DFT results

When the V$_{\mathrm{Ga}}$–F$_{\mathrm{N}}$ complex in wurtzite GaN in P6$_3$mc, hexagonal (charge +1, spin 1, about Cs symmetry, nucleus: Ga with 4 N at 1.93 to 1.95 Å, 1.93 Å from the atom with the most spin, mean of 2 alike) is calculated with r²SCAN on HSE06 geometries (remark: the ground state is unsure; the isotropic part lacks core polarization; in a test radical the isotropic part was over 25% off the all-electron value), the isotropic ⁶⁹Ga hyperfine coupling a is -51.2 MHz and the axial ⁶⁹Ga hyperfine coupling b (A∥ = a + 2b) is 0.56 MHz.